First-principles data

[r²SCAN] In4Se3S, sheet: mean electron effective mass = 0.21 electron masses
[r²SCAN] Ti2FeIn (P4/mmm), (110) surface, 4.1 Å film: density of states within about 0.2 eV of the Fermi level = 0.949 states/eV per atom
[SevenNet-0+D3(BJ) (machine-learned potential)] monoclinic Al₄InAs₂Sb₃ (#8): formation energy = -0.20 eV per atom
[MACE-MPA-0 (machine-learned potential)] CuAu11Si2 (Cm), far pair: interaction energy of the pair (negative for attraction) = -0.034 eV
[GGA-PBEsol] Ag₅Pt₂, (100) thin film, about 9 Å thick ({310} on the underlying cubic axes) (remark: doubtful): density of states within about 0.2 eV of the Fermi level = 0.316 states/eV per atom
[r2SCAN+rVV10] cubic InNiPdY (#216), (110)-oriented surface, 4.6 Å film: work function = 3.23 eV
[v2-sregTM] orthorhombic RhNb (#51): density of states within about 0.4 eV of the Fermi level = 0.893 states/eV per atom
[r2SCAN+SOC] tetragonal PtTa (#123), (101)-oriented surface, 13.8 Å film: work function = 4.90 eV
[mBEEF] TaRh6Pt5 (Cmmm), (010) surface, 17.4 Å film: density of states within about 0.2 eV of the Fermi level = 1.147 states/eV per atom
[r²SCAN] ZrPtPdIn (F-43m), (110) surface, 6.9 Å film: density of states within about 0.2 eV of the Fermi level = 0.524 states/eV per atom
[r2SCAN+rVV10] CoI3 (R-3), sheet, 1 layer: mean distance to the nearest neighbour = 2.591 Å, height between the outermost atoms = 2.939 Å, lattice constant a = 6.643 Å
[GGA-PBEsol] monoclinic Nb₂Hf₂CN₃ (#10), (110)-oriented surface, 13.3 Å film: work function = 3.62 eV